Within DFT-HSE06, tetragonal LaIr2Al2 in No. 139 (remark: without LO-TO splitting) is found to have a highest-frequency Γ mode without LO–TO splitting of 371 cm^-1.
LaLu5IrS2 in Amm2 was studied in MS-PBEl (remark: doubtful: it includes the strain energy of another functional's geometry), where its ΔEf equals -0.8 eV atom⁻¹.
Within DFT-HSE06, orthorhombic PuPt in No. 63 is found to have a net magnetic moment μ of 2.7 μB/atom. As measured, it has a saturation moment per atom of 0.1 μB (CrB type, approximate, magnetization).
monoclinic C3H9ClPb in No. 11 was studied in DFT (LDA) (remark: doubtful), where its mh* (harmonic average over directions) equals 2.647 m_0.
monoclinic C4H8N12S6 in No. 14 was studied in rVV10, where its CBM effective mass equals 2.59 m_0.
Within DFT-r2SCAN, Ta3Cr3Ge2 in R32 is found to have a mean density of states in a window of roughly ±0.2 eV centred on EF of 0.476 states/eV per atom.
trigonal Sn2In2Te5 in No. 164 (P-3m1-ordered, unlike-pair fraction 29%) was studied in DFT (LDA), where its mean density of states in a window of roughly ±0.4 eV centred on EF equals 0.339 states/eV per atom.
trigonal SbS in No. 164 was studied in rVV10, where its Hill-averaged shear modulus GH equals 20.20 GPa, its aggregate Young's modulus Y (VRH) equals 51.69 GPa, its single-crystal elastic constant C11 equals 86.11 GPa, its single-crystal elastic constant C12 equals 32.44 GPa, its single-crystal elastic constant C13 equals 26.40 GPa and its single-crystal elastic constant C33 equals 39.44 GPa.
CsCl-type SrS (at 4.5 GPa) was studied in v2-sregTM, where its mh* (harmonic average over directions) equals 0.423 m_0.
Within SevenNet-0+D3(BJ) (machine-learned potential), triclinic CuGaCl4 in No. 2 is found to have a Hill-averaged shear modulus GH of 8.27 GPa, an aggregate Young's modulus Y (VRH) of 21.10 GPa and a Poisson's ratio (Hill) of 0.276.
tetragonal CaAgSe2 in No. 123 was studied in SevenNet-l3i5 (machine-learned potential), where its ΔEf equals -1.0 eV atom⁻¹.
Within MACE-MPA-0 (machine-learned potential), tetragonal Cu7Pb in No. 139 is found to have a B0 of 104 GPa.
monoclinic Ca2Si3O8 in No. 12 ((001) plane strained biaxially by -0.5%) was studied in DFT-HSE06, where its optical absorption threshold at 10 per micron equals 8.093 eV, its reflectivity at 589 nm equals 6.677 %, its refractive index n (λ = 589 nm) equals 1.697, its k (589 nm) equals 0.000, its refractive index n (λ = 193 nm) equals 1.861 and its k (193 nm) equals 0.000.
Within DFT-PBEsol, rhombohedral K2CdSnI6 in No. 146 ((0001) plane strained biaxially by -2%) is found to have a V/N of 41 Å^3/atom.
monoclinic Zn2SnAs3 in No. 8 was studied in DFT-HSE06 (remark: doubtful: it includes the strain energy of another functional's geometry), where its ΔEf equals -0.2 eV atom⁻¹.
rhombohedral IrAsF6 in No. 148 was studied in mBEEF, where its mh* (harmonic average over directions) equals 2.845 m_0.